DFT results

Within r2SCAN meta-GGA, hexagonal Sr<sub>4</sub>OCl<sub>6</sub> (P6<sub>3</sub>mc) is found to have a theoretical density of 3.41 g/cm^3, an energy above the convex hull of competing phases of -50 meV atom⁻¹ and an atomisation energy per atom of 4.55 eV/atom. In experiments on it, the density is 3.44 g/cm³ (hexagonal, directly measured density).
Within r2SCAN meta-GGA, the (01-12) surface of NaBiTi2O6 (R3) is found to have a specific surface energy of 0.9 J/m^2.
Within r²SCAN+rVV10, the (111) surface of Sr2PbO4 (Pbam) is found to have an ionization potential (IP) of 4.7 eV.
Within r2SCAN meta-GGA, monoclinic TlBi<sub>2</sub>F<sub>7</sub> (thallium bismuth fluoride) (P2<sub>1</sub>/c) is found to have a formation energy from the elements of -2.5 eV/atom.